First-principles data

[r2SCAN+rVV10] Hg8AlSi2AsTe16 in P-4: magnetic moment per atom = 0.00 μB per atom